Computed values

According to PBEsol ΔSCF on r2SCAN+rVV10 geometries, a surface Zn atom (bonded to 2 F and O, and to F of the adsorbate; 1.2 Å below the adsorbate-free surface's top heavy atom; one of 2 alike) beside reacted ClF3 (split into ClF2 (on O and Zn) and F (on Zn)) on fluorinated wurtzite ZnO(10-10), with 11.9 F per nm² (coverage 0.75 per nm²) (remark: its lab check passed, but had no case like this; the surface is metastable, as it has a lower form; other products may be lower) has a XPS chemical shift of Zn 2p3/2 from the substrate component of 0.65 eV.